Computed values

formula, symmetry, case, expt., functional, result
In4GeSiS4, P21/m, -, -, "a calculation of effective masses (r2SCAN on HSE06's structure, without spin-orbit coupling)", lowest hole effective mass in any crystal direction 0.17 m_e; hole effective mass in the heaviest direction 19.16 m_e; energy separation between the highest and second-highest valence bands at the VBM k-point 0.07 eV; smallest splitting between the lowest and next conduction bands near the conduction band minimum 0.25 eV; smallest energy separation to the next band among states near the valence band maximum 0.00 eV; absolute CBM offset between spin channels 0.00 eV
ScBr3, P63/mcm, -, -, r2SCAN+rVV10, average volume per atom 31 A^3/atom
rhombohedral Ca2N, R-3m, -, -, "phonons alone in PBEsol, at 300 K", electron mean free path λ (300 K) 29.5 nm
tetragonal Ba2CaF6, I4/mmm, -, -, DFT (r2SCAN), high-frequency dielectric constant 2.26; minimum optical vibrational frequency 64 cm-1; phonon ω_max 389 cm-1
orthorhombic MgTi5Sb2O16, Cmmm, -, -, hybrid DFT (HSE06), calculated band gap 3.5 eV
trigonal CaMg2P2, P-3m1, -, -, r2SCAN+rVV10, ρ_calc 2.34 g/cm^3; energy above the convex hull of competing phases -113 meV per atom; cohesive energy (E_coh) 3.73 eV per atom
orthorhombic Hf2O, Pnnm, -, -, DFT (r2SCAN), ρ_calc 13.63 g/cm^3; energy above the convex hull of competing phases 44 meV per atom; DOS(E_F) 0.24 per eV per atom
monoclinic Dy2O2Te, C2/c, -, -, hybrid DFT (HSE06), ρ_calc 8.38 g/cm^3
Hg2BrCl, Pnma, -, -, DFT (r2SCAN), calculated lowest direct bandgap 2.68 eV
monoclinic Li2MgTiO4, C2, -, -, "r2SCAN, of the electrons alone, at long wavelengths", refractive index 2.076; n_max − n_min 0.036
rhombohedral Cs3ScGe3Cl12, R3m, -, -, r2SCAN+rVV10, hydrostatic piezoelectric charge coefficient 45.6 pC/N; minimum principal strain per unit electric field along the polar axis 13.0 pC/N; maximum shear piezoelectric coefficient 39.8 pC/N; k²_max (thickness-shear mode) 16.1 %
tetragonal HgHfF6, I4/m, -, -, "r2SCAN, of the electrons alone, at long wavelengths", refractive index 1.484; n_max − n_min 0.001
monoclinic Lu6(BO3)4(CO3)2(C2O4), C2/c, -, -, DFT (r2SCAN), average volume per atom 13 A^3/atom
BaCoIrGe2, I-4m2, -, -, DFT (PBEsol), electrical resistivity at 300 K 24 uOhm cm
cubic K2LiAlCl6, Fm-3m, -, -, r2SCAN+rVV10, magnetization M 0.0 Bohr magnetons per atom
orthorhombic ordered Rb0.5Li0.5Cl, Cmcm, -, -, r2SCAN+rVV10, minimum optical vibrational frequency 31 cm-1; frequency of the softest polar mode 31 cm-1; width of the negative-permittivity region between 30 and 330 cm⁻¹ 2 cm-1
trigonal CaIn4P4, P-3m1, -, -, DFT (r2SCAN), ε_elec from r2SCAN 10.53
K2InSb2, Cmcm, -, -, r2SCAN+rVV10, ρ_calc 3.85 g/cm^3; energy above the convex hull of competing phases 35 meV per atom; cohesive energy (E_coh) 2.51 eV per atom
NaBe2As2, I4/mmm, -, -, r2SCAN+rVV10, "optical transmission window width above the lowest-energy plasmon 1.35 eV; hyperbolic bandwidth 2.18 eV; metric chroma (C*) 65; perceptual lightness L* 82; a* (+ red, − green) -9; colour coordinate b* 64"
orthorhombic Ba2CaTi3O9, Amm2, -, -, DFT (r2SCAN), formation energy from the elements -3.4 eV per atom
monoclinic Rb2Be2O3, P2_1/c, -, -, hybrid DFT (HSE06), calculated lowest direct bandgap 5.13 eV
NaLiPd, Pnma, -, -, DFT (r2SCAN), magnetization M 0.0 Bohr magnetons per atom
SrThBr6, Pmma, -, -, r2SCAN+rVV10, magnetization M 0.0 Bohr magnetons per atom
tetragonal LaNi2Bi2, P4/nmm, compare: mixture, -, BEEF-vdW, E_f (BEEF-vdW) -0.372 eV per atom; σ(ΔE_f) over the BEEF-vdW ensemble 0.153 eV per atom; spread of ΔE = E − E(competing-phase mixture) 93 meV per atom; ensemble fraction with E < E(competing-phase mixture) 35 %
monoclinic ErSc3O6, Cc, -, -, DFT (PBEsol), ρ_calc 5.37 g/cm^3
orthorhombic KHgAs, Cmcm, -, -, r2SCAN+rVV10, formation energy from the elements -0.4 eV per atom
orthorhombic LiMg2Ta3O10, Amm2, -, -, hybrid DFT (HSE06), calculated band gap 4.9 eV
Na3La3Sn2S8, R3m, -, -, DFT (r2SCAN), "m*_DOS,e 0.48 m_e; electron effective mass in the lightest direction 0.43 m_e; effective electron mass m_n* in the direction of largest mass 0.57 m_e; energy separation to the next conduction band at the CBM 0.15 eV; hole DOS mass 0.26 m_e; lowest hole effective mass in any crystal direction 0.26 m_e"
monoclinic WOBr3, P2_1/c, -, WOBr3 (phase not stated): density = 5.87 g/cm³, DFT (r2SCAN), ρ_calc 5.51 g/cm^3; energy above the convex hull of competing phases -18 meV per atom; cohesive energy (E_coh) 4.06 eV per atom
ZrMoSi, Pnma, -, -, DFT (r2SCAN), solar absorptance of a flat surface 44 %; LSPR quality factor −ε′/ε″ (λ = 450 nm) 0.00; reflectivity at 450 nm 50 %; polarised reflectance contrast ΔR at 450 nm 4 points
Ba2RhO4, I4/mmm, -, -, DFT (r2SCAN), formation energy from the elements -2.2 eV per atom
hexagonal Ti2Ni3Pd3, P6_3/mmc, -, -, DFT (r2SCAN), spin polarization P of the electric current (P < 0 for minority spin) 0.0 %; minimum directional plasma frequency 1.91 eV; ω_p (maximum over directions) 1.98 eV; ρλ 50.0 10⁻¹⁶ Ω m²; ρ_0λ along the optimal transport axis 37.5 10⁻¹⁶ Ω m²; worst-axis ρλ product 60.0 10⁻¹⁶ Ω m²